{"formula": "α-cristobalite SiO2(101) with 4.9 single silanols per nm²", "case": "band of the symmetric C-H stretch of CH3 bonded to O (2 modes per cell) at the reacting site after the step O-Hf(OMe)3* + H2S → O-Hf(OMe)2(SH)* + MeOH (earlier: Hf(OMe)4 monomer binds at O-H and loses OMe as MeOH), 1.6 nm² cell", "xc": "r2SCAN+rVV10", "remark": "such values missed their lab check in r2SCAN+rVV10; the product may have lower forms", "harmonic wavenumber (intensity-weighted mean) [cm-1]": 2988, "anharmonic wavenumber (Morse estimate) [cm-1]": 2856, "harmonic wavenumber with D in place of H [cm-1]": 2138}